DFT results

orthorhombic NaBiS2 (010) surface in Fdd2 by r2SCAN => surface energy per unit area 0.30 J m-2